We ran r2SCAN meta-GGA on MgPd2Zn (#123) and found that its a-axis lattice constant is 2.967 Å, its length of lattice vector c is 6.728 Å, its density ρ is 8.480 g/cm3, its avg. NN distance r_NN is 2.662 Å and its shortest interatomic distance d_min is 2.634 Å.

When a Se-on-P substitution (SeP) (site 2 of 2) in La4P3F (#65) (1 of 12 replaced) is calculated with r2SCAN meta-GGA (remark: doubtful: the cells may differ in a second way, such as a distortion that only some of them made, so their differences needn't come from the stated change), the a-axis lattice constant is 8.426 Å, the unit cell dimension b is 11.79 Å, the length of lattice vector c is 4.238 Å, the average bond length at the dopant site (6 nearest neighbors) is 3.036 Å and the relative change in mean atomic volume is 1.823 %.

When a Mn-on-Ge substitution (MnGe) in thortveitite-type Sc2Ge2O7 (1 of 6 replaced) is calculated with HSE06 hybrid DFT, the a-axis lattice constant is 6.463 Å, the unit cell dimension b is 8.725 Å, the length of lattice vector c is 4.968 Å, the average bond length at the dopant site (4 nearest neighbors) is 1.787 Å and the relative change in mean atomic volume is 0.028 %.

We ran HSE06 hybrid DFT on In2Ga2Al3Sb7 (Imm2) and found that its a-axis lattice constant is 4.431 Å, its unit cell dimension b is 31.04 Å and its length of lattice vector c is 6.256 Å.